We ran PBEsol0 on a sheet of Bi2InSbS2Te4 (remark: doubtful) and found that its conduction band minimum below the vacuum level is 4.1 eV.
When the (11-20) facet of rhombohedral mercury zinc sulfide (Hg4ZnS5) (No. 160) (film thickness 6.2 Å) is calculated with HSE06+D4, the conduction band minimum below the vacuum level is 4.4 eV.
We ran PBE+D3(BJ) on a nanosheet of monoclinic SnPtSSe3 (No. 6) (2-layer stack) (remark: doubtful) and found that its conduction band minimum below the vacuum level is 4.5 eV.
We ran PBE on the 4H-germanium (0001) surface (d_slab = 6.7 Å, hydrogen termination) and found that its conduction band minimum below the vacuum level is 4.0 eV.
We ran HSE06@PBE on the rocksalt lead(II) selenide (001) surface (No. 225) (film thickness 6.2 Å) and found that its conduction band minimum below the vacuum level is 2.9 eV. Measurements on PbSe (Fm-3m) find an electron affinity of 4.2 eV.
We ran HSE06@PBE on the (10-10) facet of hexagonal indium gallium phosphide (InGa2P3) (No. 186) (film thickness 3.4 Å) and found that its conduction band minimum below the vacuum level is 3.0 eV.
When the monoclinic HZO (001) surface (No. 4) (film thickness 15.8 Å) is calculated with HSE06@PBE, the conduction band minimum below the vacuum level is 1.3 eV.
We ran PBE on the (11-20) facet of trigonal indium aluminum nitride (InAl2N3) (No. 156) (film thickness 8.1 Å) and found that its conduction band minimum below the vacuum level is 4.1 eV.